{"compound": "F-substituted 2H-MoTe₂ (P63/mmc, 1% of Te replaced, N_F = 2.6×10²⁰ cm⁻³)", "system": "bulk layered crystal, periodic neutral dopants, undoped r2SCAN+rVV10 lattice, site symmetry m, no SOC", "method": "TASK on r²SCAN+rVV10 geometries", "remark": "not checked against measurements; another form is close in energy, and other methods may prefer it", "proportion of the CBM wavefunction residing on F [%]": 0.3, "exchange splitting of the conduction band minimum (minority minus majority spin) [eV]": 0.003}